{"compound": "O5PbSr4", "space_group": "No. 79", "method": "DFT (r2SCAN)", "frequency of the highest phonon mode [cm⁻¹]": 488, "maximum longitudinal phonon frequency at the Gamma point [cm⁻¹]": 485, "⟨ωph⟩ [cm⁻¹]": 209, "Debye characteristic temperature from the first moment of the phonon spectrum [K]": 401, "widest phononic band gap [cm⁻¹]": 0, "zero-point vibrational energy (ZPVE) [meV per atom]": 38.9}
{"compound": "calcite calcium carbonate", "space_group": "No. 167", "system": "electrons in the conduction band", "method": "HSE06 with spin–orbit coupling", "S (900 K, doping 1e+18 cm⁻³) [μV/K]": -801, "S (900 K, doping 1e+19 cm⁻³) [μV/K]": -603, "S (900 K, doping 1e+20 cm⁻³) [μV/K]": -406, "S (900 K, doping 1e+21 cm⁻³) [μV/K]": -217}